Simulation summary

PBEsol ΔSCF on r2SCAN geometries gives a nearest-neighbor Sn$_{Hf}$–Zr$_{Hf}$ pair in monoclinic HfO$_2$ (charge 0, atom: Sn with 7 O at 2.04 to 2.39 Å, part of the defect) (remark: such values missed their lab check, which had only other elements) a Sn 3d XPS chemical shift vs. Sn on the Hf site (q = 0) of 0.00 eV.